{"compound": "SiMe2Cl2 adsorbed on α-cristobalite SiO2(101) with 2.4 OSiMe3 and 2.4 OH per nm²", "system": "coverage 0.61 per nm², intact", "method": "rev-vdW-DF2//r2SCAN+rVV10", "remark": "not checked against measurements; one of several forms of this termination", "E_slab+ads − E_slab − E_ads,free [eV]": -0.38}
{"compound": "AlH3(NMe3) adsorbed on Ir(111), with a quarter layer of O in fcc hollows (2×2)", "system": "coverage 0.98 per nm², intact", "method": "vdW-DF2", "remark": "not checked against measurements; at best metastable, as a reacted form is lower in r2SCAN+rVV10", "E_slab+ads − E_slab − E_ads,free [eV]": -0.36}
{"compound": "dicobalt hexacarbonyl tert-butylacetylene adsorbed on amorphous Al2O3 with 7.2 OH per nm²", "system": "coverage 0.45 per nm², intact", "method": "HSE06-D3//r2SCAN+rVV10", "remark": "not checked against measurements; one small patch, and a learned potential made the glass; the surface is metastable, as it has a lower form", "E_slab+ads − E_slab − E_ads,free [eV]": -1.23}
{"compound": "Si2H6 adsorbed on Mo(110) precovered with 5.3 Cl per nm²", "system": "1.12 nm² cell", "method": "rev-vdW-DF2", "remark": "this method missed its lab check on clean surfaces; an adsorbate has partly split; it may split as it lands", "chemisorption or physisorption energy (negative if bound) [eV]": -2.67}
{"compound": "1,3-dimethylimidazol-2-ylidene adsorbed on amorphous HfO2 with 6.7 OH per nm²", "system": "coverage 0.84 per nm², intact", "method": "HSE06-D3//r2SCAN+rVV10", "remark": "not checked against measurements; one small patch, and a learned potential made the glass", "E_slab+ads − E_slab − E_ads,free [eV]": -1.82}
{"compound": "SiHF3* on Ru(0001)", "method": "optB88-vdW//rev-vdW-DF2", "remark": "the same calculation in rev-vdW-DF2 missed its lab check", "chemisorption or physisorption energy (negative if bound) [eV]": -0.29, "energy of formation from HF(g), SiH4(g) and H2(g) [eV]": -4.36}
{"compound": "CF3 adsorbed on silicon (100)-(2×1) with one OH and one H on every dimer, the OH groups lined up on the same side of the row", "system": "coverage 0.85 per nm², intact", "method": "RPBE-D3//r2SCAN+rVV10", "remark": "not checked against measurements; at best metastable, as a reacted form is lower in r2SCAN+rVV10; a bond of the surface opens", "E_slab+ads − E_slab − E_ads,free [eV]": -0.74}
{"compound": "MgCp2 adsorbed on β-Si3N4(0001) with 6.0 F and 6.0 NH per nm²", "system": "coverage 0.67 per nm², intact", "method": "rev-vdW-DF2//r2SCAN+rVV10", "remark": "not checked against measurements", "E_slab+ads − E_slab − E_ads,free [eV]": -0.42}
{"compound": "Ta(NMe2)5 adsorbed on TiN(111), with a full layer of NH in the places of the next N", "system": "coverage 0.68 per nm², intact", "method": "rev-vdW-DF2", "remark": "not checked against measurements; an idealized termination", "E_slab+ads − E_slab − E_ads,free [eV]": -0.69}
{"compound": "Rh(acac)(cod) adsorbed on Rh(111) precovered with 2.5 CH3 per nm²", "system": "1.57 nm² cell, acac: acetylacetonate, cod: 1,5-cyclooctadiene", "method": "optB88-vdW//rev-vdW-DF2", "remark": "the same calculation in rev-vdW-DF2 missed its lab check on clean surfaces; the layer rearranges into a higher form than its reference, and a lower one may exist; the search may have missed a lower arrangement of the layer", "chemisorption or physisorption energy (negative if bound) [eV]": -3.12, "E_ads − E_ads(clean surface), positive if weaker [eV]": -0.38}
{"compound": "SiCl2 adsorbed on Si/Ti-terminated C54-TiSi2(131) (axes a < b < c)", "method": "optB88-vdW//rev-vdW-DF2", "remark": "the same calculation in rev-vdW-DF2 missed its lab check; some starts fell apart, so it may be short-lived", "chemisorption or physisorption energy (negative if bound) [eV]": -3.34, "energy of formation from HCl(g), SiH4(g) and H2(g) [eV]": -3.59}
{"compound": "HF/Ge(110):H, with each top-layer Ge bonded to a single H", "system": "coverage 0.74 per nm², intact", "method": "RPBE-D3//r2SCAN+rVV10", "remark": "not checked against measurements", "E_slab+ads − E_slab − E_ads,free [eV]": -0.14}
{"compound": "SiH3OC(CH3)(CHC(CH3)(O)) surface species on (011)-oriented, Si-terminated IrSi (axes chosen so that b < a < c)", "method": "RPBE//rev-vdW-DF2", "remark": "the same calculation in rev-vdW-DF2 missed its lab check; a lower, chelated state may have been missed", "chemisorption or physisorption energy (negative if bound) [eV]": -0.04, "energy of formation from CH4(g), H2O(g), SiH4(g) and H2(g) [eV]": 6.16}